- HfZrO4 (space group P21), Se on O's site, an ordered alloy, on the 2a site with 2 Zr + 1 Hf + 1 O neighbours at a mean 2.21 Å: hybrid DFT (HSE06) (remark: this charge state isn't settled) minimum Se–O interatomic distance in charge state +4 1.77 angstrom, magnitude of the Se displacement from its lattice site for defect charge +4 1.29 angstrom, minimum Se–O interatomic distance in charge state +2 1.85 angstrom, magnitude of the Se displacement from its lattice site for defect charge +2 0.18 angstrom, minimum Se–Zr interatomic distance in charge state 0 2.42 angstrom, magnitude of the Se displacement from its lattice site for defect charge 0 0.47 angstrom